Simulation summary

Calculations on Ti4NiRh (P4/mmm) (-2% biaxial strain in the (001) plane) with DFT (PBEsol) (remark: doubtful: the average over energy may be far from the value at the Fermi level itself, and can even change the other way) yield a D(E) averaged from about 0.2 eV below to about 0.2 eV above E<sub>F</sub> of 0.681 states/eV per atom.
With r²SCAN+rVV10, we obtain for the zirconium tin platinum sulfide ZrSnPtS<sub>6</sub> (P3m1) a hole effective mass (harmonic mean over directions) of 1.393 m₀.